{"compound": "ZrO2(-111) (monoclinic, clean surface)", "system": "ordered monolayer of the sulfonic acid C12H26O3S (R-SO3H → RSO3* + H*, R = dodecyl, H* on a surface anion), 2.25 × 10¹⁴ molecules/cm², 1 per cell", "method": "optB88-vdW on rev-vdW-DF2 geometries", "remark": "this kind of calculation missed its lab check; such changes were mostly too negative", "change in work function after coating, taken as the vacuum-level step with band bending neglected [eV]": -1.08}
{"compound": "diamond cubic silicon", "system": "Si vacancy paired with C on a lattice site (V_Si–C_Si), charge state -1, Cs symmetry", "method": "HSE06 at r2SCAN's lattice", "mean C–Si distance over 3 neighbors of the defect C atom in a 64-site cell with one k-point [Å]": 1.868}
{"compound": "zinc-blende GeSi", "system": "In substitutional on Ge (In_Ge), ordered structure, -1 charge state, defect concentration 1×10²⁰ cm⁻³, electron-phonon scattering neglected", "method": "PBEsol (partly with r2SCAN force constants) + T-matrix and Boltzmann transport", "remark": "the same calculation in r2SCAN missed its lab check on dopants that give free carriers; the real, disordered material conducts heat much less well", "mean phonon scattering rate at 0.5 THz due solely to defect-induced IFC changes [ns⁻¹]": 0.0052, "mean phonon scattering rate at 1 THz due solely to defect-induced IFC changes [ns⁻¹]": 0.083, "mean phonon scattering rate at 1.5 THz due solely to defect-induced IFC changes [ns⁻¹]": 0.56, "mean phonon scattering rate at 2 THz due solely to defect-induced IFC changes [ns⁻¹]": 8.0, "mean phonon scattering rate at 3 THz due solely to defect-induced IFC changes [ns⁻¹]": 46, "mean phonon scattering rate at 4 THz due solely to defect-induced IFC changes [ns⁻¹]": 36}
{"compound": "organosilicate glass (SiCOH) with CH2 as a quarter of its bridges (modelled as Si32C16O48H32)", "system": "one NO molecule, at one cell's lowest site, centred 2.59 Å from the nearest atom of the undisturbed glass, closest contact O to H 2.57 Å", "method": "r2SCAN+rVV10", "remark": "not checked against measurements; the glass is a bond-switching model; the search can miss sites where the gas takes an electron or reacts; a lower site may be missing", "solution energy (relative to the free gas, negative if bound) [eV]": -0.32, "zero-point energy correction to the solution energy [eV]": 0.02}
{"compound": "reaction Cu(acac)2* → Cu(acac)* + acac* on Al-terminated θ-CuAl2(001) precovered with 2.7 CH3CH(CH2)CH3 per nm²", "system": "1.83 nm² cell, acac: acetylacetonate", "method": "r2SCAN+rVV10//rev-vdW-DF2", "remark": "the same calculation in rev-vdW-DF2 missed its lab check on clean surfaces' barriers; the surface itself rearranges; the layer rearranges into a higher form than its reference, and a lower one may exist; the search may have missed a lower arrangement of the layer; the clean surface's value is doubtful", "transition-state destabilisation relative to the clean surface, both energies referenced to the gas (positive = less stable) [eV]": 0.04}
{"compound": "a-Ta2O5 (4.7 OH/nm²)", "system": "reaction O-H* + Ru(tmm)(CO)3 → O-Ru(CO)3(tmm·H)* (Ru(tmm)(CO)3 = tricarbonyl(trimethylenemethane)ruthenium) at a full inhibitor layer of butanethiol (bound by BuSH + OH* → C4H9S* + H2O; 3.1 per nm²), less one molecule per cell,, cell footprint 1.27 nm²", "method": "r2SCAN+rVV10", "remark": "not checked against measurements; one patch of a glass that a learned potential made; the slab has a lower form", "reaction energy with the products still adsorbed, referenced to the separated reactants [eV]": -0.95}
{"compound": "gaseous CrF5⁺", "system": "singlet, in loosely held pieces, cation of: chromium pentafluoride", "method": "ωB97X-D3(BJ)", "remark": "a ground state's spin is unsure", "zero point energy (ZPE) [eV]": 0.302, "lowest harmonic wavenumber ν̃_min [1/cm]": 36, "highest harmonic frequency ω_max [1/cm]": 962}
{"compound": "additional tin atom in the amorphous W4N matrix", "system": "starting positions at the largest voids, after relaxation, mean over sites", "method": "DFT-r2SCAN", "remark": "a learned potential made the glass", "net Bader charge on Sn at the saddle point of the lowest-barrier jump [e]": -0.04, "volume of the Bader basin of Sn at the easiest hop's saddle [Å^3]": 17.7, "atomic magnetic moment of Sn at the saddle of the minimum-barrier hop [μ_B]": 0.0, "NN distance of Sn (saddle point, lowest-barrier hop) [Å]": 2.53}
{"compound": "La2TeI2", "space_group": "R-3m, No. 166", "system": "after r2SCAN structural relaxation", "method": "DFT-PBEsol", "remark": "without dispersion, so weakly bound layers or chains may lie too far apart", "ballistic-limit conductance per cross-sectional area, current crossing the (0001) plane [×10¹⁵ S/m²]": 0.0149, "ballistic-limit conductance per cross-sectional area, current crossing the (10-10) plane [×10¹⁵ S/m²]": 0.267, "ballistic-limit conductance per cross-sectional area, current crossing the (11-20) plane [×10¹⁵ S/m²]": 0.265, "ballistic-limit conductance per cross-sectional area, current crossing the (10-11) plane [×10¹⁵ S/m²]": 0.265}
{"compound": "alpha-quartz SiO2", "space_group": "P3221", "system": "C on Si's site next to Ge on Si's site, charge -1, spin 1/2, about C1 symmetry, nucleus: O with 1 C at 1.40 Å and 1 Si at 1.62 Å, 4.07 Å from the atom with the most spin", "method": "DFT-HSE06", "remark": "this charge is never the stable one", "p-orbital spin population in the atom's PAW sphere [electrons]": 0.013}
{"compound": "indium(III) antimonide-I", "system": "As substitutional on Sb (As_Sb), chemical potentials referenced to the elemental phases", "method": "r2SCAN+rVV10 with HSE06 band edges", "remark": "an unsure finite-size correction; not checked against measurements", "formation energy with the Fermi level at midgap [eV]": -0.18, "stable charge state q at midgap EF [e]": 0.00}
{"compound": "Sn_5 cluster adsorbed on Ti(0001)", "system": "minimum-energy configuration found, non-reacted with the surface", "method": "DFT-PBEsol", "remark": "the same calculation in r2SCAN+rVV10 missed its lab check; the program warned about an electronic state; the slab's magnetism may be an artefact", "average adatom–adatom binding energy per atom of the cluster, isolated-adatom reference (positive = attractive) [eV]": 0.14, "single-atom removal energy, referenced to an isolated adatom on the surface [eV]": 0.14, "average energy per atom needed to remove all atoms of the cluster from the surface to vacuum as free atoms [eV]": 4.70, "splitting energy into 3-atom + 2-atom adsorbed clusters [eV]": 0.11}
{"compound": "gas-phase electron-impact dissociative ionization N2H + e⁻ → N⁺ + NH + 2e⁻", "system": "parent molecule: diazenyl radical", "method": "ωB97M-V//ωB97X-D3(BJ)", "remark": "not checked against measurements; the neutral has a lower form", "reaction threshold energy from thermochemistry at 0 K [eV]": 20.59}
{"compound": "gas-phase electron-impact dissociative ionization TaFCl3 + e⁻ → F⁺ + TaCl3 + 2e⁻", "method": "ωB97M-V//ωB97X-D3(BJ)", "remark": "not checked against measurements; a ground state's spin is unsure; spin-contaminated", "reaction threshold energy from thermochemistry at 0 K [eV]": 23.23}
{"compound": "C6H6 overlayer on the Al-terminated (110) face of γ-TiAl", "system": "1.37 nm² of surface per periodic cell", "method": "rev-vdW-DF2", "remark": "not checked against measurements; at best metastable in rev-vdW-DF2; a forced packing, past saturation", "mean adsorption energy (per adsorbate, negative for favorable adsorption) at a surface density of 4.4 nm⁻² [eV]": 1.22}
{"compound": "amorphous In-Ga-Zn oxide (In:Ga:Zn = 1:4:1)", "system": "O vacancy (charge +1; the missing O was bonded to 3 Ga; nearest metals Ga at 1.8 Å, Ga at 2.0 Å, Ga at 2.2 Å, Zn at 2.9 Å and Ga at 2.9 Å)", "method": "DFT-r2SCAN", "remark": "not checked against measurements; a learned potential made the glass; it may ionize in a larger cell; this form is never the stable one in HSE06", "rms width of the whole ESR spectrum from In, Ga and H hyperfine coupling [mT]": 81.5, "rms width of the whole ESR spectrum from In, Ga and H hyperfine coupling with the dominant nucleus omitted [mT]": 21.5, "fractional spin participation ratio in a supercell of approximately 170 atoms": 0.043}
{"compound": "non-resonant production of the B⁺/S⁻ ion pair by electron impact on gaseous BS", "method": "PBE0-D3(BJ)//ωB97X-D3(BJ)", "remark": "not checked against measurements", "reaction threshold energy from thermochemistry at 0 K [eV]": 12.49}
{"compound": "isolated Al⁰–Ta⁰ atom pair", "system": "spin-polarized (unrestricted), lowest state found", "method": "scalar-relativistic r2SCAN", "net number of unpaired spins at a separation of 0.6 Å": 2, "net number of unpaired spins at a separation of 0.7 Å": 2, "net number of unpaired spins at a separation of 0.8 Å": 2, "net number of unpaired spins at a separation of 0.9 Å": 2, "net number of unpaired spins at a separation of 1 Å": 2, "net number of unpaired spins at a separation of 1.1 Å": 2}
{"compound": "the reaction Al(N(CH3)2)Br* → AlBr* + N(CH3)2* on Al-terminated Al3Ti(110)", "method": "harmonic transition-state theory on RPBE//rev-vdW-DF2", "log10(kf/s⁻¹) at 200 °C": 3.9, "log10(kf/s⁻¹) at 300 °C": 5.5, "log10(kf/s⁻¹) at 400 °C": 6.7, "log10 of the reverse rate constant in s⁻¹ at 300 °C, per site at unit coverages": 8.4}
{"compound": "the gas-phase dissociative ionization e⁻ + SnCl2(AsH3) → SnCl(AsH3)⁺ + Cl + 2 e⁻", "method": "ωB97M-V//ωB97X-D3(BJ)", "remark": "not checked against measurements", "reaction threshold energy from thermochemistry at 0 K [eV]": 10.40}
{"compound": "a-In–Ga–Zn–O with cation ratio In:Ga:Zn = 2:3:1", "system": "O atom (bonded to 1 In and 2 Ga; to 2 In and 2 Ga without the defect; 2.37 Å from the defect) at an O vacancy holding one H (charge +1; as H on metal; the missing O was bonded to 2 In and 1 Ga; nearest metals Ga at 1.7 Å, In at 2.1 Å, In at 3.3 Å, In at 3.5 Å and Ga at 3.6 Å)", "method": "DFT-r2SCAN", "remark": "such values missed their lab check; a learned potential made the glass", "¹⁷O quadrupole coupling C_Q (eQV_zz/h) [MHz]": -2.46, "ηQ": 0.80}
{"compound": "h-BN-like bulk Al0.67Sc0.33N (layers kept flat) with 4.17% cation-site Ca and 4.17% anion-site O substitution", "system": "zero pressure, one Al30Sc16Ca2N46O2 SQS", "method": "DFT-PBEsol", "remark": "not checked against measurements", "a-axis lattice parameter [Å]": 3.452, "c-axis length [Å]": 4.324}
{"compound": "Gd,Ta-codoped polar orthorhombic Hf0.5Zr0.5O2 (Pca2₁) with 12.5% Gd and 12.5% Ta on the cation sites", "system": "stress-free boundary conditions, one quasirandom Hf12Zr12Gd4Ta4O64 simulation cell, whole-cell polarization switching that swaps polar and spacer layers", "method": "DFT-PBEsol", "remark": "the same calculation in r2SCAN+rVV10 missed its lab check; another path to the same state is lower; real films switch at far lower fields", "theoretical intrinsic coercivity from the steepest slope of the polarization-reversal path, forward [MV/cm]": 10.7, "homogeneous-switching coercive field from the path's steepest slope, backward [MV/cm]": 12.6}
{"compound": "reaction 1/2 [RhCl(PF3)2]2(g) + 4/3 AlH3(N(CH3)3)(g) → RhAl(s) + 1/3 AlCl3(g) + 4/3 N(CH3)3(g) + 2 PF3(g) + 2 H2(g)", "method": "RPBE//rev-vdW-DF2", "remark": "this method missed its lab check, putting depositions too far uphill", "E_elec(products) − E_elec(reactants) [eV]": -2.46, "Gibbs free energy of reaction at 200 °C and 1 bar partial pressure of each gas [eV]": -5.20, "Gibbs free energy of reaction at 300 °C and 1 bar partial pressure of each gas [eV]": -5.72, "Gibbs free energy of reaction at 400 °C and 1 bar partial pressure of each gas [eV]": -6.23}
{"compound": "β-Ga2O3 (C2/m) with Sb on 8.33% of the Ga sites (3.2×10²¹ cm⁻³)", "system": "periodic array of neutral dopants, site beside 6 O, at the undoped r2SCAN lattice, site symmetry m, no spin-orbit coupling", "method": "TASK on r2SCAN geometries", "remark": "not checked against measurements", "mean energy of the Sb p level in the conduction band (above the valence band edge) [eV]": 7.45, "bottom of the Sb p level in the conduction band (above the valence band edge) [eV]": 6.39, "top of the Sb p level in the conduction band (above the valence band edge) [eV]": 9.11, "filling of the Sb p level in the conduction band [%]": 0.0, "share on Sb of the Sb p level in the conduction band [%]": 33}
{"compound": "wurtzite GaN with Be on 12.5% of the cation sites and Ti on 12.5% of the cation sites", "system": "stress-free, one quasi-random Ga36Be6Ti6N48 cell, single domain", "method": "DFT-PBEsol", "remark": "the same calculation in r2SCAN+rVV10 missed its lab check", "d33 [pm/V]": 4.8, "d31 [pm/V]": -2.0, "d15 [pm/V]": -2.3, "substrate-clamped piezoelectric response d33,f along c [pm/V]": 3.43}
{"compound": "reaction Ir(C2H4)2Cp(g) + 1/2 [Al(N(CH3)2)3]2(g) → IrAl(s) + 2/3 CpH(g) + 3 CH3NCH2(g) + 8/3 C2H4(g) + 1/3 CH4(g)", "method": "ωB97M(2) with measured sublimation enthalpies and rev-vdW-DF2's formation energy of the solid", "remark": "the same calculation in ωB97M-V missed its lab check", "reaction enthalpy at 298 K [eV]": 3.91}
{"compound": "h-boron nitride", "system": "vanadium substitutional on B", "method": "DFT-HSE06", "remark": "this method missed its lab check on levels", "emission bandwidth at 300 K for electron capture by a center of charge +1 [eV]": 0.59}
{"compound": "the gas-phase reaction Y(SiMe3)3 → Y(SiMe3)2 + SiMe3", "method": "CCSD(T)//PBE0-D3(BJ)", "remark": "not checked against measurements", "bond strength as the dissociation enthalpy at T = 298 K [kJ mol⁻¹]": 232.6}
{"compound": "gas-phase reaction SiCl3(NC4H8) → SiCl3 + NC4H8", "system": "NC4H8: pyrrolidino", "method": "a collision-limit estimate on ωB97M(2)//PBE0-D3(BJ)", "remark": "not checked against measurements", "log10(k∞,max/s⁻¹) at 200 °C": -26.2, "log10(k∞,max/s⁻¹) at 300 °C": -18.2, "log10(k∞,max/s⁻¹) at 400 °C": -12.5}
{"compound": "HfO2(-111) (monoclinic, clean surface)", "system": "ordered monolayer of the thiol C12H26S (R-SH → RS* + H*, R = dodecyl, H* on a surface anion), 4.58 × 10¹⁴ molecules/cm², 2 per cell", "method": "r2SCAN+rVV10 on rev-vdW-DF2 geometries", "remark": "not checked against measurements; protons moved, so the layer isn't quite the equation's product", "monolayer formation energy per molecule from the uncoated substrate and the vapor (negative values favorable) [eV]": -2.25}
{"compound": "T-phase (P4mm) bulk BaTiO3", "system": "at -2% biaxial strain in its (001) plane", "method": "TASK on r2SCAN+rVV10 geometries", "remark": "not checked against measurements", "calculated VBM–CBM gap [eV]": 2.7}